DFT results

[r2SCAN + Kubo-Greenwood on PBEsol geometries] ruthenium metal (No. 194), randomly placed S atoms on Ru sites, defect-to-lattice-site ratio 6.2:100, frozen ions, orientationally averaged: ρ_res = 49.2 μΩ cm, specific residual resistivity of the defects ρ0/c = 7.9 μΩ cm per % of sites
[r2SCAN+rVV10 on rev-vdW-DF2 geometries] Pd(111) (clean surface), ordered monolayer of the phosphonic acid C8H19O3P (R-PO(OH)2 → RPO3H* + ½ H2, R = octyl), 3.81 molecules/nm², 1 per cell (remark: not checked against measurements; r2SCAN+rVV10's magnetism here may be an artefact; without spin, though the layer may be magnetic): per-molecule reaction energy ΔEr (from the uncoated surface and gaseous reactant, ΔEr < 0 favorable) = -1.88 eV